Calculated properties

Formula & Symmetry & Theory & Calculated electronic band gap [eV] \\
\hline
ZrVI$_6$ (zirconium vanadium iodide) & P$\bar{3}$1m, No. 162 & HSE06 & 2.2 \\
K$_6$AgF$_{12}$ (potassium silver fluoride) & R$\bar{3}$, No. 148 & HSE06 & 2.3 \\